Y2IrNi(010) slab (P21/m), 8.1 Å film / hybrid DFT (HSE06) (remark: doubtful: it includes the strain energy of another functional's geometry) / surface energy σ 1.43 J m-2
L12 Fe3Ga, substitutional Pb on the Ga site (Pb(Ga)), 1 in 8 / DFT (r2SCAN) / density of electronic states g(E) within roughly 0.4 eV on either side of the Fermi level 0.462 states/eV per atom / spin polarisation of the electronic states near the Fermi level -37.45 % / net magnetic moment of the simulation cell (spin only) 59.31 Bohr magnetons / max. atomic spin moment m_s 2.648 Bohr magnetons